Calculated properties

| formula | symmetry | functional | result |
|---|---|---|---|
| Rb₄OI₂ | I4/mmm | DFT (r2SCAN) | atomic volume 40.4 Å3/atom |
| K2Nb3F9 | P-1 | DFT (r2SCAN) | bulk modulus B 19 GPa |
| Y2Se | Cmcm | r²SCAN+rVV10 | magnetic moment 0.00 μ_B/atom |
| calcium indium antimonide CaInSb | Cmcm | r²SCAN+rVV10 | E_f -0.79 eV atom⁻¹ |
| magnesium hafnium oxide MgHfO₃ | R3c | hybrid DFT (HSE06) | atomic volume 11.4 Å3/atom |
| Pd-In compound Pd₇In₃ | C2/m | DFT (r2SCAN) | atomic volume 16.3 Å3/atom |
| barium lanthanum telluride BaLaTe₄ | C2/m | DFT (r2SCAN) | bulk modulus B 34 GPa |
| yttrium tungsten oxide Y₂WO₆ | P2₁2₁2₁ | DFT (r2SCAN) | O vacancy formation energy E_vac at the surface 4.19 eV |